Computed values

the Ba-Mg-Bi compound BaMg2Bi2 in P-3m1 was studied in a fit to the RPA's screening (on r²SCAN's bands), where its range-separation parameter of the model dielectric function equals 1.08 Å⁻¹.